First-principles data

We ran r2SCAN+rVV10 on AgAlSnTe4 [I-4] and found that its root-mean-square displacement of Ag along one axis at 298 K is 0.158 Å, its root-mean-square displacement of Al along one axis at 298 K is 0.130 Å, its root-mean-square displacement of Sn along one axis at 298 K is 0.119 Å and its root-mean-square displacement of Te along one axis at 298 K is 0.127 Å. When the 197Au Mössbauer spectrum of Mg2Pd5Au2 [C2/m] is calculated with r²SCAN, the Au Mössbauer ΔEQ is 0.89 mm/s, the Vzz at the Au nucleus is 8.32 ×10²¹ V/m² and the gold electric field gradient (EFG) asymmetry parameter is 0.24. When Lu5Au2Te2 [Cmce] is calculated with r2SCAN+rVV10, the Vzz at the Au nucleus is 16.3 ×10²¹ V/m², the gold electric field gradient (EFG) asymmetry parameter is 0.08, the magnitude of the Au quadrupole coupling constant is 215 MHz and the highest Au NQR frequency is 108 MHz. When amorphous Co0.79Y0.21 is calculated with r²SCAN (remark: a learned potential made the glass; the density missed its lab check), the mean coordination by solid-angle shells is 11.980 and the mean bond length by solid-angle shells is 2.724 Å. When Ga-site Nb (Nb_Ga) in IGZO (ZnInGaO4) [R3m] (in the growth that favours it most) is calculated with r2SCAN with HSE06 band edges (remark: further charges may be stable), the formation energy for EF in the middle of the band gap is -1.24 eV. We ran r2SCAN+rVV10 on amorphous Sb0.19Se0.05S0.76 and found that its average coordination number is 2.195 and its formation energy is -0.048 eV/atom. When CePt3 [Pm-3m] is calculated with r²SCAN, the Vzz at the Pt nucleus is -15.7 ×10²¹ V/m² and the platinum electric field gradient (EFG) asymmetry parameter is 0.00. We ran r2SCAN + SOC on Zr2FeCo [P4/mmm] and found that its m_orb(Zr) for M ∥ c is -0.016 μ_B, its m_orb(Fe) for M ∥ c is 0.029 μ_B, its orbital moment of Zr for a-axis magnetisation is -0.017 μ_B and its orbital moment of Fe for a-axis magnetisation is 0.033 μ_B. We ran r2SCAN with HSE06 band edges on a N antisite on the O site (N_O) in La3BO3N2 [Pnma] (site 4c at 0.4 0.25 0.42, in the growth that favours it most) and found that its formation energy for EF in the middle of the band gap is 0.84 eV. We ran r2SCAN+rVV10 shifted to the HSE06 gap on C14H11CdClN4S [P-1] and found that its Abbe number Vd is 7.0. We ran r2SCAN+U on Sr2CoNbO6 [Fm-3m] (at 600 K) and found that its lattice thermal conductivity is 3.9 W m⁻¹ K⁻¹, its lattice thermal conductivity without isotope scattering is 3.9 W m⁻¹ K⁻¹, its lattice thermal conductivity at a grain size of 100 nm is 3.7 W m⁻¹ K⁻¹, its lattice thermal diffusivity αL is 1.2 mm²/s, its heat-capacity-weighted anharmonic phonon linewidth as a percentage of frequency is 4.6 and its third- to second-order force ratio F3/F2 in percent at classical thermal displacements is 19. We ran r²SCAN on Sc2O3 on a Si3Ge substrate (remark: a learned potential made the glass; this method failed its lab check) and found that its mass density of the insulator is 3.718 g/cm³ and its ε∞ of the gate dielectric is 4.258. When Ca8MgZn2 [C2/m] is calculated with r²SCAN, the Vzz at the Mg nucleus is 0.70 ×10²¹ V/m², the magnesium electric field gradient (EFG) asymmetry parameter is 0.42, the magnitude of the Mg quadrupole coupling constant is 3.35 MHz, the highest Mg NQR frequency is 0.972 MHz, the Vzz at the Zn nucleus is 3.27 ×10²¹ V/m² and the zinc electric field gradient (EFG) asymmetry parameter is 0.11. When Zn(0001) on LaB6(111) (calcium hexaboride structure) is calculated with r2SCAN+rVV10 (remark: the work of adhesion missed its lab check), the Young contact angle θY is 0 deg. We ran r2SCAN with HSE06 band edges on interstitial Sc (Sc_i) in YSc3O6 [Ia-3] (in the growth that favours it most) (remark: further charges may be stable) and found that its formation energy for EF in the middle of the band gap is -2.35 eV. We ran r2SCAN shifted to the HSE06 gap + SOC on NpO3F2 [C2/m] and found that its direct optical absorption coefficient α at λ = 589 nm is 4.0 per μm. When Fe5Pt6Zn [C2/m] is calculated with r2SCAN + SOC, the magnetic anisotropy constant K is 3.74 MJ/m³, the magnetic anisotropy ΔE is 0.78 meV per magnetic atom, the anisotropy field is 7.4 T, the magnetic hardness parameter √(K/(μ₀M_s²)) is 1.72 and the theoretical limit of the magnetic energy product (BH)_max is 317 kJ/m³. When Zr2Se (100)/SiO2 (001) (P4_32_12) is calculated with r2SCAN+rVV10, the smallest cross-interface atomic separation is 1.95 Å and the interface dipole barrier is -2.40 eV. When Er3Si5 on InAlP2 (001) is calculated with r2SCAN with HSE06 band edges (remark: this method failed a lab check: a barrier's change between two contacts on one III–V crystal; this method failed a lab check: a barrier's change between two nitrides or other such compounds on Si or Ge; 4f levels left out), the Ec − EF at the interface is 1.26 eV and the EF − Ev at the interface is 0.97 eV. When N on Sb's site in half-Heusler ScNiSb [F-43m] is calculated with HSE (remark: further charges may be stable), the trap level Et − Ev (0/−) is 0.07 eV and the trap depth Ec − Et (0/−) is 0.32 eV. When O-site N (N_O) in beta-dimagnesium silicate (site 8h at 0 0.01 0.26, in the growth that favours it most) is calculated with r2SCAN with HSE06 band edges, the formation energy for EF in the middle of the band gap is 2.27 eV. We ran r2SCAN + SOC on C7H8MnN4O3 [P-1] and found that its magnetic anisotropy constant K is 0.0026 MJ/m³ and its magnetic anisotropy ΔE is 0.0035 meV per magnetic atom. We ran r2SCAN+rVV10 on the Bi (0001)–Ru-terminated RuSi (111) interface and found that its Wad (capped at 2γ_metal) is 0.70 J/m². When SrIr3Al2 [P6/mmm] is calculated with r²SCAN, the Vzz at the Ir nucleus is -19.9 ×10²¹ V/m² and the iridium electric field gradient (EFG) asymmetry parameter is 0.44. We ran r2SCAN+rVV10 with HSE06 band edges on TlBiS2 (0001) on top of tetragonal HfO2 (101) (remark: this method missed its lab check) and found that its CBM of TlBiS2 relative to HfO2 is -2.46 eV. When Mg on Pt's site in La2MgPtO6 [P21/c] (in the growth that favours it most) is calculated with r2SCAN with HSE06 band edges (remark: further charges may be stable), the formation energy for EF in the middle of the band gap is -0.70 eV. We ran r2SCAN+rVV10 on rhombohedral BaTiO3 (11-20)/BiScO3 (010) and found that its interface dipole barrier is 0.05 eV. We ran r2SCAN+rVV10 on NiAuGa2Te4 [I-4] and found that its magnitude of the Au quadrupole coupling constant is 12.4 MHz and its highest Au NQR frequency is 6.45 MHz. We ran r²SCAN on Li2Cu2O(SO4)2 [P4_2] and found that its rms displacement of O along c at 298 K is 0.126 Å and its r.m.s. amplitude of thermal vibration of O transverse to the c-axis at T = 298 K is 0.119 Å. When AlAsO4 [I-4] (at 300 K) is calculated with r²SCAN, the κL ∥ a (within one 100 nm grain) is 12 W m⁻¹ K⁻¹, the lattice thermal conductivity along the b axis within a single 100 nm grain is 12 W m⁻¹ K⁻¹ and the lattice thermal conductivity along the c axis within a single 100 nm grain is 6.7 W m⁻¹ K⁻¹. We ran r2SCAN with HSE06 band edges on Al-site Sc (Sc_Al) in α-aluminum(III) oxide (in the growth that favours it most) and found that its formation energy in the 0 charge state with the Fermi level at the valence band maximum is 1.06 eV. We ran r²SCAN on YIr3Al2 [P6/mmm] and found that its Vzz at the Ir nucleus is 23.6 ×10²¹ V/m², its iridium electric field gradient (EFG) asymmetry parameter is 0.78, its magnitude of the Ir quadrupole coupling constant is 466 MHz and its highest Ir NQR frequency is 256 MHz.